DFT results

| Formula | Space group | System | Method | Remark | Result |
|---|---|---|---|---|---|
| CCHCHCHC(C)CHC* → CCHC(C)CHCCHC* + H* on Ru(10-11) | - | - | optB88-vdW//rev-vdW-DF2 | the same calculation in rev-vdW-DF2 missed its lab check | forward barrier E$_a$,fwd, referenced to the adsorbed reactant 0.95 eV |
| clean amorphous Al$_2$O$_3$ surface | - | reaction HfCl4 → HfCl3* + Cl* (dissociative adsorption), 1.11 nm² cell | HSE06-D3(BJ)//r2SCAN+rVV10 | one patch of a glass that a learned potential made | theoretical gap between the highest occupied and lowest unoccupied levels of the unreacted thin slab (surface states included) 5.36 eV; slab HOMO energy vs. vacuum before reaction -8.05 eV; vacuum-referenced LUMO level of the slab prior to the reaction -2.69 eV; theoretical energy gap of the thin slab including surface states at the reaction's saddle point 5.55 eV; theoretical thin-slab band gap including surface states with the products adsorbed 5.55 eV |
| HfSi2 | Cmcm | C on Si's site, the 4c Si site whose nearest neighbor is Si at 2.58 Å | GGA-PBEsol | not checked against measurements | defect formation energy relative to the lowest-energy C site at the Hf-rich limit where a native defect becomes spontaneous 1.30 eV; defect formation energy relative to the lowest-energy C site at the Si-rich limit where a native defect becomes spontaneous 2.24 eV; defect formation energy relative to the lowest-energy C site, with chemical potentials halfway between their extremes 1.30 eV |
| hydroxylated (-111) surface of monoclinic ZrO$_2$ with 4.5 bridging OH groups per nm² | - | surface O atom (bonded to H and 3 Zr; 1.0 Å below the adsorbate-free surface's top heavy atom) beside reacted NF3 (split into NO (with O from the slab, with no bond to the surface) and 3 × F (on Zr)), coverage 0.75 per nm² | PBEsol ΔSCF on r2SCAN+rVV10 geometries | its lab check passed, but had no case like this; other products may be lower | O 1s core-level binding energy (CLBE, from the surface's pre-adsorption vacuum level, aligned to one measured peak) 536.38 eV; O 1s CLS relative to the substrate component 1.55 eV |
| diamond cubic Si | Fd-3m | Pb on Si's site, neutral | HSE | - | Pb–Si distance to the 4 nearest Si neighbors 2.56 Å; k$_{stretch}$(Pb–Si) for the 4 nearest Si atoms 8.0 eV/Å² |
| a-InZnO (In:Zn = 5:1) | - | In atom (bonded to 6 O; 2.21 Å from the defect) at an O vacancy (charge +2; the missing O was bonded to 4 In; nearest metals In at 2.1 Å, In at 2.2 Å, In at 2.3 Å, In at 2.3 Å and In at 3.4 Å) | r²SCAN | not checked against measurements; a learned potential made the glass; includes a lasting rearrangement of the glass; without the cell's charged background, about 0.2 eV higher per unit of positive charge; with the core hole its sign may differ | initial-state In 1s core-level shift (CLS) from the mean In binding energy in the defect-free film 0.12 eV; initial-state chemical shift of the In 1s XPS binding energy from the same atom's defect-free value 0.14 eV |
| H interstitial in 1:3:2 (In:Ga:Zn) amorphous In-Ga-Zn oxide | - | 168-atom sample no. 7, Fermi level at the conduction band minimum, against ½H2 | DD-PBE0 | a learned potential made the glass; not checked against measurements | formation energy of the most favorable site in the +1 charge state 0.00 eV; formation energy at the most stable site in charge state -1 (hydride only at charge -1) -0.22 eV; minimum formation energy across sites in the -1 charge state (O–H configuration with two electrons trapped nearby) -0.62 eV |
| isolated neutral Mn–I atom pair | - | lowest electronic state found, relative to the separate atoms | scalar-relativistic ωB97M-V | not checked against measurements | potential energy of interaction with the atoms 1.3 Å apart 48.83 eV; potential energy of interaction with the atoms 1.4 Å apart 31.86 eV; potential energy of interaction with the atoms 1.5 Å apart 20.50 eV; potential energy of interaction with the atoms 1.6 Å apart 12.87 eV; potential energy of interaction with the atoms 1.8 Å apart 4.226 eV; potential energy of interaction with the atoms 2 Å apart 0.320 eV |